First-principles data

Within SevenNet-l3i5 (machine-learned potential), Tl2FBr (R-3m, rhombohedral) is found to have an isotropic shear modulus μ (Hill approximation) of 6.18 GPa, a Young's modulus E in the Hill approximation of 16.79 GPa, an elastic tensor component C11 of 24.72 GPa, an elastic tensor component C12 of 16.50 GPa, an elastic tensor component C13 of 16.36 GPa and an elastic tensor component C33 of 30.75 GPa.

Within PBEsol, Hg2Mg2SSe3 (P3m1, trigonal) is found to have an isotropic shear modulus μ (Hill approximation) of 14.17 GPa, a Young's modulus E in the Hill approximation of 38.91 GPa, an elastic tensor component C11 of 72.55 GPa, an elastic tensor component C12 of 44.99 GPa and an elastic tensor component C13 of 36.82 GPa.